We ran hybrid DFT (HSE06) on substitutional Mg on the Ga site complexed with substitutional Te on the As site in cubic GaAs (remark: shallow levels aren't counted) and found that its most favorable charge state for all EF from VBM to CBM is 0 e.

When a vacant O site in rhombohedral SrC2O2N2 (space group R3c, No. 161) (site 18b at 0.17 0.42 0.54) is calculated with hybrid DFT (HSE06) (remark: further charges may be stable), the trap level Et − Ev (+2/+1) is 0.47 eV, the trap depth Ec − Et (+2/+1) is 4.91 eV, the trap level Et − Ev (+1/0) is 2.05 eV, the donor ionization energy (+1/0) is 3.33 eV, the trap level Et − Ev (0/−2) is 5.01 eV and the trap depth Ec − Et (0/−2) is 0.37 eV.